Simulation summary

crystal; system; functional; remark; result
reaction of SiBr3I with HI to form SiBr2I2 and HBr in the gas phase; -; transition-state theory with Eckart tunneling on ωB97M-V//ωB97X-D3(BJ); this method missed its lab check on rates; "log10 k at 100 °C (high-pressure limit, k in cm³ molecule⁻¹ s⁻¹) -38.5; log10 k at 200 °C (high-pressure limit, k in cm³ molecule⁻¹ s⁻¹) -33.1; log10 k at 300 °C (high-pressure limit, k in cm³ molecule⁻¹ s⁻¹) -29.6; log10 k at 400 °C (high-pressure limit, k in cm³ molecule⁻¹ s⁻¹) -27.1"
Si2H6 adsorbed on the F-precovered Si-terminated C54-TiSi2(111) surface (15.4 F/nm²); surface cell area 1.36 nm²; r2SCAN+rVV10//rev-vdW-DF2; "the same calculation in rev-vdW-DF2 missed its lab check on clean surfaces; the surface itself rearranges; the layer rearranges into a lower form than its reference; it may split as it lands; an adsorbed state may be short-lived; the layer has a lower arrangement that the search missed; may include a further rebuilding of the surface; it binds differently on the clean surface"; weakening of adsorption relative to the clean surface (positive if weaker) 0.30 eV
gas-phase oxidative addition Rh(EtCp) + PH3 → RhH(EtCp)(PH2); -; ωB97X-D3(BJ); -; "Δ_rS(298 K, 1 bar) -171.1 J/(mol K); reaction zero-point energy change ΔE_ZPE 9.2 kJ mol⁻¹"
bare AlN(10-10); ordered monolayer of the phosphonic acid C10H6F17O3P (R-PO(OH)2 → RPO3H* + H*, R = 1H,1H,2H,2H-perfluorodecyl, H* on a surface anion), 2.59 molecules per nm², 2 per cell; r2SCAN+rVV10 on rev-vdW-DF2 geometries; "this kind of calculation missed its lab check; such changes were mostly too negative; protons moved, so the layer isn't quite the equation's product"; work function change upon coating (vacuum level shift, no band bending) 2.31 eV